First-principles data

Calculations on the band of the bend of SiH bonded to three Si (2 modes per cell) at the reacting site before the step Cl* + H* → HCl(g) (at the two atoms of one dimer (Si-Cl and Si-H)) on otherwise bare Si(001)-2×1 (cell covering 2.4 square nanometres) with PBEsol yield an intensity-weighted mean harmonic frequency of 586 1/cm.